Simulation summary

Compound, Symmetry, Functional, ΔHf [eV/atom], measured
Heusler HfRu2Sn, -, "PET-OMat (a learned potential that was trained on PBE), at its own relaxed structure and not DFT's", -0.60, -
lithium fluoride LiF, Fm-3m, r2SCAN+D3, -3.22, "formation enthalpy = -617 kJ/mol, or -3.2 eV/atom (298 K)"